Simulation summary

## In$_2$O$_3$ (amorphous), O atom (bonded to 4 In; 2.95 Å from the defect) at an O vacancy (charge +2; the missing O was bonded to 4 In; nearest metals In at 2.0 Å, In at 2.4 Å, In at 2.5 Å, In at 2.7 Å and In at 3.2 Å)
r²SCAN results
remark: not checked against measurements; a learned potential made the glass; includes a lasting rearrangement of the glass; without the cell's charged background, about 0.2 eV higher per unit of positive charge; with the core hole its sign may differ
initial-state O 1s binding-energy shift (relative to its element's mean in the defect-free film): 0.25 eV
initial-state O 1s binding-energy shift (relative to the same atom without the defect): -0.14 eV

## gaseous LaBr, name: lanthanum monobromide
ωB97M-V//ωB97X-D3(BJ) results
remark: a ground state's spin is unsure; spin-contaminated
change in the anion's energy on relaxing from the neutral's geometry: -0.09 eV

## solid Ga(C9H11F6N2O)(Me)2 (C9H11F6N2O has SMILES CN(C)CCN=C(C=C([O-])C(F)(F)F)C(F)(F)F), ordered P21/c representation of a disordered molecular crystal, 4-formula-unit primitive cell, hypothetically packed as in the analogous In compound
rev-vdW-DF2 results
remark: this method missed its lab check on differences between like compounds
change in zero-point energy on sublimation: -4.5 kJ/mol

## perovskite SrZrO3 with 2 Ca for Sr in 8 formula units, one quasi-random cell, stress-free, space group P21/m, pseudocubic axes a ≤ b ≤ c
LDA results
remark: the same calculation in r2SCAN+rVV10 missed its lab check
soft-mode frequency along a: 108 cm-1
soft-mode frequency along b: 107 cm-1
soft-mode frequency along c: 214 cm-1
soft-mode share of the ionic permittivity along a: 0.37
soft-mode share of the ionic permittivity along b: 0.13
soft-mode share of the ionic permittivity along c: 0.31